Calculated properties

| formula | space group | system | theory | calculated E_g [eV] |
|---|---|---|---|---|
| cadmium tin fluoride (CdSnF6) | R-3 | +4.5% biaxial strain in the (0001) plane | GGA-PBE | 3.82 |